DFT results

H interstitial in amorphous Ga2O3
functional: HISS
remark: a learned potential made the glass; the activation energy is too high, to judge by measurements
sample-to-sample standard deviation of the long-range migration barrier out of the deepest site, charge state +1: 0.21 eV

an O vacancy in amorphous In-Ga oxide (In:Ga = 3:1)
functional: HISS
remark: a learned potential made the glass; not checked against measurements
sample-to-sample standard deviation of the long-range migration barrier out of the deepest site, charge state +2: 0.25 eV

O-site vacancy in amorphous quaternary In–Ga–Zn–O, In:Ga:Zn = 1:1:2
functional: HSE06 (relaxed in HSE06)
remark: a learned potential made the glass; not checked against measurements
sample-to-sample standard deviation of the long-range migration barrier out of the deepest site, charge state +2: 0.16 eV

interstitial H in amorphous InGaZnO4 of low density (5.24 g/cm³)
functional: HSE06 (relaxed in HSE06)
remark: a learned potential made the glass; the activation energy is too high, to judge by measurements
sample-to-sample standard deviation of the long-range migration barrier out of the deepest site, charge state +1: 0.13 eV